Calculations on In₂GaP₃ in I4̄m2, tetragonal with vdW-DF2 yield an average volume per atom of 26.9 Å³ per atom.